PBEsol predicts that AlCu2Ag2 in R3m (+3.6% [0001] uniaxial strain) (remark: doubtful) has an average transverse strain of -1.029 %.